Calculated properties

With r2SCAN meta-GGA, we obtain for the Ca-Pd compound Ca<sub>4</sub>Pd<sub>3</sub> in R-3m, #166 an elastic constant (C11) of 72.5 GPa, an elastic constant (C12) of 33.2 GPa, an elastic constant (C13) of 34.2 GPa, an elastic constant (C33) of 64.3 GPa, an elastic constant (C44) of 25.9 GPa and an elastic constant (C14) of 6.8 GPa.
With HSE06 hybrid DFT, we obtain for cesium rubidium potassium arsenide (Cs<sub>3</sub>Rb<sub>2</sub>KAs<sub>2</sub>) in P3m1, #156 a calculated band gap of 0.47 eV.
Calculations on Hf<sub>4</sub>ZnGeC<sub>2</sub> in P-6m2, #187 with r2SCAN meta-GGA yield an energy of formation of -0.76 eV per atom.
Calculations on magnesium ruthenium aluminum phosphide (Mg<sub>2</sub>Ru<sub>5</sub>AlP<sub>2</sub>) in P4/mbm, #127 with r2SCAN meta-GGA yield an interband ε2 (0.5 eV) of 69, an interband ε2 (0.75 eV) of 26, an interband ε2 (1 eV) of 19, an interband ε2 (1.25 eV) of 16, an interband ε2 (1.5 eV) of 14 and an interband ε2 (2 eV) of 13.
With r2SCAN meta-GGA, we obtain for the Ca-Sc-Mg compound CaScMg in P4/nmm, #129 a net moment of 0.00 μB per atom.
With r2SCAN meta-GGA, we obtain for cobalt scandium telluride (CoScTe) in F-43m, #216 an electrons per atom (filled shells, Te 5p) of 4.4 and a band centre from the valence band top (filled shells, Te 5p) of -4.76 eV.
Calculations on niobium iridium selenide (NbIrSe<sub>4</sub>) in Cm, #8 with r²SCAN+rVV10 yield a mean electron mass of 0.70 electron masses.
With r2SCAN meta-GGA, we obtain for Y4Ni13C4 in Cmmm an elastic constant (C44) of 59.6 GPa, an elastic constant (C55) of 56.0 GPa and an elastic constant (C66) of 82.2 GPa.
Calculations on InTa3O9 in Pnma with r²SCAN shifted to the HSE06 gap yield a refractive index at 589 nm (along a) of 2.29, a refractive index at 589 nm (along b) of 2.32 and a refractive index at 589 nm (along c) of 2.22.
Calculations on platinum aluminum silicide (Pt<sub>4</sub>AlSi<sub>3</sub>) in Pm, #6 with r2SCAN meta-GGA (remark: metallic, and in good metals electrons carry most of the heat) yield a bulk over shear modulus of 2.35, a longitudinal sound speed of 4.91 km/s, a transverse sound speed of 2.56 km/s, a mean sound speed of 2.86 km/s, a Debye temperature of 344 K and a minimum lattice thermal conductivity of 0.91 W/(m K).
With r²SCAN+U shifted to the HSE06 gap, we obtain for cerium actinium uranium oxide (Ce<sub>2</sub>AcUO<sub>8</sub>) in Pmmm, #47 a refractive index at long wavelengths of 2.30, an electronic permittivity of 5.31, a refractive index at 589 nm of 2.49, a birefringence at long wavelengths of 0.174, a birefringence at 589 nm of 0.190 and an onset of direct absorption at 1 per μm of 2.25 eV.
Calculations on the Sc-Mg-Ag compound Sc<sub>4</sub>MgAg<sub>3</sub> in Pmmm, #47 with r2SCAN meta-GGA yield a field gradient Vzz (Mg) of -0.63 ×10²¹ V/m², a field gradient's asymmetry (Mg) of 0.56, a quadrupole coupling size (Mg) of 3.02 MHz and a highest NQR line (Mg) of 0.858 MHz.